Calculated properties

| compound | case | theory | remark | Bader charge of the reacting H atom at the transition state [e] |
|---|---|---|---|---|
| amorphous HfO2 with 6.7 OH per nm² | reaction C5H13O3Si* + H2O → C5H14O3Si + OH* at a full inhibitor layer of trimethoxy(propyl)silane (bound by Si(nPr)(OMe)3 + H* → SiC5H13O2* + CH4O; 2.5 per nm²), 1.19 nm² cell | r2SCAN+rVV10 | one patch of a glass that a learned potential made | 0.64 |